formula & symmetry & system & functional & remark & result \\
\hline
β-Si3N4 & P63/m & C on Si's site next to O on N's site, charge 0, Cs symmetry, atom: the defect's C, with 3 N as neighbours & DFT (r2SCAN) & - & Einstein wavenumber ν̃_E in the stiffest direction with the remaining atoms held fixed 978 cm-1; ν̃_E (intermediate-stiffness axis, all other atoms fixed) 882 cm-1; lowest vibrational wavenumber from the single-atom partial Hessian (all other atoms frozen) 390 cm-1 \\
α-GaN & - & Ti$_{Ga}$ defect, total magnetic moment 0 μB for q = +1 and 1 μB for q = 0 & hybrid DFT (HSE06) & such values missed their lab check & Franck–Condon shift d$_{FC}$ in charge state +1, from the geometry of charge state 0 0.72 eV; Huang–Rhys factor in charge state +1, starting from the geometry of charge state 0 10; effective phonon energy at charge +1, +1/0 configuration coordinate 65 meV; Franck–Condon shift d$_{FC}$ in charge state 0, from the geometry of charge state +1 0.70 eV; Huang–Rhys factor in charge state 0, starting from the geometry of charge state +1 11; effective phonon energy at charge 0, +1/0 configuration coordinate 60 meV \\
SiH$_4$ adsorbed on an amorphous Al$_2$O$_3$ surface carrying 7.2 F per nm² & - & molecularly adsorbed at 0.90 per nm² & RPA+rSE@PBEsol//r2SCAN+rVV10 & not checked against measurements; one small patch, and a learned potential made the glass; the surface is metastable, as it has a lower form & adsorption energy E$_{ads}$ (negative = exothermic) -0.43 eV \\
*CH$_3$CNHCH → *CH$_3$CNHC + *H over Rh(111) & - & - & rev-vdW-DF2 & not checked against measurements & surface reaction energy ΔE, each adsorbate in its own cell 0.16 eV \\
L12 Al3Sc & Pm-3m & S on Al's site & DFT (PBEsol) & not checked against measurements & defect relaxation volume 1.2 Å³; lowest (most negative or least positive) strain derivative of the formation energy among defect orientations, (001) biaxial tension -52 meV/%; largest (most positive or least negative) strain derivative of the formation energy among defect orientations, (001) biaxial tension 71 meV/%; strain sensitivity of the defect formation energy under [100] uniaxial tensile stress, signed minimum over orientations -72 meV/%; highest slope of formation energy vs. tensile strain among defect orientations, uniaxial stress along [100] 29 meV/% \\
H interstitial in an electrode/dielectric/electrode stack of (001)-oriented monoclinic HfO$_2$ between TiN(111) & - & 0.9 Å from the outermost electrode layer at interface 1, areal density 6.3×10¹³ cm⁻² & DFT (PBEsol) & one site in one model; the oxide holds a little charge at the Fermi level; only its sign was checked against measurements & electron barrier shift (positive for an increase in effective work function) -0.01 eV \\
Se-site C in free-standing 1T-SnSe$_2$ single layer & - & - & r2SCAN+rVV10 & the same atoms are lower as another defect; such values missed their lab check & ε(2+/+) − E$_v$ -0.10 eV; E$_c$ − ε(2+/+) 1.21 eV; defect level ε(+2/+1) with respect to the vacuum level -6.44 eV; ε(+/0) − E$_v$ 0.62 eV; E$_c$ − ε(+/0) 0.48 eV; defect level ε(+1/0) with respect to the vacuum level -5.72 eV \\
low-density amorphous InGaZnO$_4$ (5.24 g/cm³) & - & In atom (neighbours O at 2.06, 2.07, 2.09 and 2.36 Å; H at 1.78 Å; nearest metal Zn at 2.97 Å; 1.78 Å from the defect) at an O vacancy holding two H (charge 0; as two H on metals; the missing O was bonded to 2 In and 2 Zn; nearest metals In at 1.9 Å, In at 2.2 Å, Zn at 2.3 Å, Zn at 2.3 Å and Ga at 3.4 Å) & LAK on r2SCAN geometries & such values missed their lab check, which had only other elements; a learned potential made the glass & ¹¹⁵In NMR quadrupolar coupling parameter C_Q -240 MHz; asymmetry η$_Q$ of the quadrupole coupling tensor 0.33 \\